Simulation summary

| Formula | Symmetry | Case | Method | Surface energy σ [J/m^2] |
|---|---|---|---|---|
| ordered W$_{0.25}$Mo$_{0.75}$ | R$\bar{3}$m | (0001) facet, 5.5 Å film | MACE-MPA-0 (machine-learned potential) | 3.36 |